We ran hybrid DFT (HSE06) on a Rh_Zr center in baddeleyite (ZrO2) (charge -2, spin 1/2, about C1 symmetry, nucleus: O with 3 Zr at 2.04 to 2.20 Å, 4.63 Å from the atom with the most spin) (remark: this charge is never the stable one) and found that its ¹⁷O hyperfine coupling (Axx + Ayy + Azz)/3 is -1.48 MHz, its ¹⁷O dipolar hyperfine coupling T (A∥ = a_iso + 2T) is -0.67 MHz, its net unpaired spin inside the atomic Voronoi polyhedron is 0.004 electrons and its Np↑ − Np↓ in the atom's PAW sphere is 0.003 electrons.